HfO2:(Sc,V) in the polar Pca2₁ phase, on 9.38% and 9.38% of cation sites respectively (stress-free, one quasi-random Hf26Sc3V3O64 cell) was studied in r2SCAN, where its mean static relative permittivity at constant strain equals 28.4, its static dielectric constant along the long a axis at fixed strain equals 25.6, its κ along b (static, fixed strain) equals 29.1 and its static k value along the polar c axis at fixed strain equals 30.4.
Within r2SCAN+rVV10, the P21/c monoclinic phase of HfO2 with La dopants at 12.5% of cation sites and charge-neutralizing O vacancies at 3.12% of sites (clamped to the polar phase's (001) plane at +2% biaxial strain, in its own lowest orientation, one quasi-random Hf28La4O62 cell) (remark: not checked against measurements) is found to have a mean static relative permittivity at constant strain of 18.6, a static out-of-plane κ at fixed strain, long and twofold axes in the film plane of 20.7, an ε∞ (mean) of 4.51, a lowest principal static dielectric constant at constant strain of 16.3, an intermediate principal value of the clamped static dielectric tensor of 18.9 and a greatest principal value of the static relative permittivity tensor at zero strain change of 20.8.
tetragonal (P42/nmc) Hf0.5Zr0.5O2 co-doped with La on 12.5% and Ti on 6.25% of the cation sites, with compensating vacancies on 3.12% of the O sites (stress-free, one quasi-random Hf13Zr13La4Ti2O62 cell) was studied in r2SCAN+rVV10 (remark: this method missed its lab check; the tetragonal cell is distorted, and is tetragonal only on average), where its mean static relative permittivity at constant strain equals 28.0, its lowest principal static dielectric constant at constant strain equals 25.1, its intermediate principal value of the clamped static dielectric tensor equals 27.8 and its greatest principal value of the static relative permittivity tensor at zero strain change equals 31.0.
Within HSE06, polar orthorhombic (Pca21) ZrO2 with Ge on 6.25% of the cation sites and Ce on 6.25% of the cation sites (stress-free, one quasi-random Zr28Ge2Ce2O64 cell) (remark: the polar phase is strongly distorted; linear only in small fields) is found to have a mean static relative permittivity at constant strain of 34.2, a static dielectric constant along the long a axis at fixed strain of 22.5, a κ along b (static, fixed strain) of 33.1 and a static k value along the polar c axis at fixed strain of 46.9.
the P21/c monoclinic phase of Hf0.75Zr0.25O2 with Mg dopants at 6.25% of cation sites and charge-neutralizing O vacancies at 3.12% of sites (stress-free, one quasi-random Hf23Zr7Mg2O62 cell) was studied in r2SCAN, where its mean static relative permittivity at constant strain equals 17.4, its lowest principal static dielectric constant at constant strain equals 15.1, its intermediate principal value of the clamped static dielectric tensor equals 18.1 and its greatest principal value of the static relative permittivity tensor at zero strain change equals 19.1.
Within PBEsol, the P21/c monoclinic phase of Hf0.25Zr0.75O2 with La dopants at 12.5% of cation sites and charge-neutralizing O vacancies at 3.12% of sites (stress-free, one quasi-random Zr21Hf7La4O62 cell) is found to have a mean static relative permittivity at constant strain of 21.1, a lowest principal static dielectric constant at constant strain of 18.2, an intermediate principal value of the clamped static dielectric tensor of 21.7 and a greatest principal value of the static relative permittivity tensor at zero strain change of 23.5.
rutile TiO2 with 1 Bi for Ti and 1 Ta for Ti in 16 formula units (lowest arrangement found, stress-free, space group P1, the ideal rutile cell's axes a ≤ b, single domain at 0 K and fixed strain) was studied in r2SCAN+rVV10 with PBEsol's Born charges and ε∞ (remark: this method missed its lab check; the rutile cell can't hold a distortion that may lower it; a very soft mode makes the permittivity uncertain along one axis; functionals disagree on how polar it is; the cell is polar, so this may be a frozen ferroelectric's response; undoped rutile TiO2 comes out much too soft), where its mean static dielectric constant ε0 equals 302, its εs along a equals 195, its static relative permittivity along the b axis equals 204 and its static k value in the c direction equals 510.
P21/c ZrO2 with 6.25% of the cations replaced by Sr and 6.25% by W (stress-free, one quasi-random Zr28Sr2W2O64 cell) was studied in PBEsol, where its mean static relative permittivity at constant strain equals 22.6, its lowest principal static dielectric constant at constant strain equals 18.3, its intermediate principal value of the clamped static dielectric tensor equals 23.9 and its greatest principal value of the static relative permittivity tensor at zero strain change equals 25.7.
Within LDA, monoclinic (P21/c) Hf0.5Zr0.5O2 with Ba on 3.12% of the cation sites and W on 3.12% of the cation sites (stress-free, one quasi-random Hf15Zr15BaWO64 cell) is found to have a mean static relative permittivity at constant strain of 19.7, a lowest principal static dielectric constant at constant strain of 16.1, an intermediate principal value of the clamped static dielectric tensor of 20.7 and a greatest principal value of the static relative permittivity tensor at zero strain change of 22.5.
P21/c Hf0.5Zr0.5O2 with 3.12% of the cations replaced by Sr and 6.25% by Ta (stress-free, one quasi-random Zr15Hf14Ta2SrO64 cell) was studied in PBEsol, where its mean static relative permittivity at constant strain equals 20.2, its lowest principal static dielectric constant at constant strain equals 16.2, its intermediate principal value of the clamped static dielectric tensor equals 21.1 and its greatest principal value of the static relative permittivity tensor at zero strain change equals 23.2.
tetragonal HfO2:La,P (P42/nmc, 6.25% La and 6.25% P relative to all cations) (stress-free, one quasi-random Hf28La2P2O64 cell) was studied in PBEsol (remark: the same calculation in r2SCAN+rVV10 missed its lab check; the tetragonal cell is distorted, and is tetragonal only on average; the cell is held, and may deform if free; functionals disagree widely), where its mean static relative permittivity at constant strain equals 76.3, its lowest principal static dielectric constant at constant strain equals 25.6, its intermediate principal value of the clamped static dielectric tensor equals 48.7 and its greatest principal value of the static relative permittivity tensor at zero strain change equals 154.6.
Within r2SCAN+rVV10, Ca:HfO2, monoclinic P21/c, with Ca on 3.12% of cation sites, compensating V_O on 1.56% and uncompensated V_O on 1.56% of O sites (stress-free, one quasi-random Hf31CaO62 cell) (remark: not checked against measurements) is found to have a mean static relative permittivity at constant strain of 17.2, an ε∞ (mean) of 4.69, a lowest principal static dielectric constant at constant strain of 14.3, an intermediate principal value of the clamped static dielectric tensor of 18.0 and a greatest principal value of the static relative permittivity tensor at zero strain change of 19.3.
the P21/c monoclinic phase of HfO2 with Mg dopants at 6.25% of cation sites and charge-neutralizing O vacancies at 3.12% of sites (clamped to the polar phase's (001) plane at -2% biaxial strain, in its own lowest orientation, one quasi-random Hf30Mg2O62 cell) was studied in PBEsol (remark: not checked against measurements), where its mean static relative permittivity at constant strain equals 16.7, its strain-clamped static relative permittivity normal to the film, longest cell axis out of plane and unique twofold axis in plane equals 14.9, its ε∞ (mean) equals 4.84, its lowest principal static dielectric constant at constant strain equals 14.7, its intermediate principal value of the clamped static dielectric tensor equals 17.5 and its greatest principal value of the static relative permittivity tensor at zero strain change equals 17.8.
Within LDA, HfO2 in the monoclinic P21/c phase, anion-doped with Se on 1.56% of anion sites (stress-free, Hf32O63Se cell) is found to have a mean static relative permittivity at constant strain of 18.3, a lowest principal static dielectric constant at constant strain of 14.9, an intermediate principal value of the clamped static dielectric tensor of 18.9 and a greatest principal value of the static relative permittivity tensor at zero strain change of 21.1.
HfO2 in the monoclinic P21/c phase, anion-doped with S on 1.56% of anion sites (stress-free, Hf32O63S cell) was studied in r2SCAN+rVV10, where its mean static relative permittivity at constant strain equals 17.9, its lowest principal static dielectric constant at constant strain equals 14.8, its intermediate principal value of the clamped static dielectric tensor equals 18.6 and its greatest principal value of the static relative permittivity tensor at zero strain change equals 20.5.
Within r2SCAN, Hf0.5Zr0.5O2:Zn (Pca2₁, 3.12% cation-site substitution, 1.56% of O sites vacant for charge balance) ((111) film at +2% biaxial strain, one quasi-random Zr16Hf15ZnO63 cell) (remark: not checked against measurements) is found to have a mean static relative permittivity at constant strain of 26.6, a static relative permittivity εr along the film normal at constant strain of 24.8, an ε∞ (mean) of 4.82, a static dielectric constant along the long a axis at fixed strain of 21.4, a κ along b (static, fixed strain) of 28.9 and a static k value along the polar c axis at fixed strain of 29.7.